DFT results

When monoclinic Li$_{2}$HfS$_{2}$Se (space group C2/m) is calculated with HSE06 hybrid DFT, the calculated lowest direct bandgap is 2.033 eV.
When tetragonal CsKCa$_{2}$As$_{2}$ (space group P4mm) is calculated with HSE06 hybrid DFT, the calculated lowest direct bandgap is 2.177 eV and the median energy of optical transitions is 4.601 eV.
When rhombohedral Pb$_{2}$GeCl$_{6}$ (space group R$\bar{3}$m) is calculated with HSE06 hybrid DFT, the calculated lowest direct bandgap is 3.624 eV and the directional harmonic mean hole mass ⟨1/m$_{h}$*⟩⁻¹ is 1.713 mₑ.
When orthorhombic VOBr$_{3}$ (space group Aem2) is calculated with rev-vdW-DF2 (remark: doubtful), the calculated lowest direct bandgap is 1.969 eV.
When rhombohedral Na$_{5}$LiSbAs (space group R3m) is calculated with HSE06 hybrid DFT, the calculated lowest direct bandgap is 0.629 eV.
When monoclinic PbSe$_{3}$ (space group P2$_{1}$/m) is calculated with HSE06 hybrid DFT, the calculated lowest direct bandgap is 0.528 eV.
We ran SCAN+rVV10 on BeCd3Te4 (space group I-42m) and found that its calculated lowest direct bandgap is 1.412 eV.
We ran evGW0@PBEsol on tetragonal Na$_{2}$H$_{4}$InO$_{4}$F (space group P4/nmm) and found that its calculated lowest direct bandgap is 6.604 eV.
When orthorhombic Cs$_{4}$Mg$_{2}$Cd$_{2}$BiSb$_{3}$ (space group Fmm2) (at 1.5 GPa) is calculated with PBE0, the calculated lowest direct bandgap is 1.438 eV.
We ran DSH on InO (space group P41212) and found that its calculated lowest direct bandgap is 4.509 eV.
When monoclinic AsSe$_{2}$ (space group C2) is calculated with HSE06+D3, the calculated lowest direct bandgap is 2.164 eV.
When monoclinic PbTiAs$_{2}$O$_{8}$ (space group C2/m) is calculated with LC-ωPBE, the calculated lowest direct bandgap is 9.482 eV.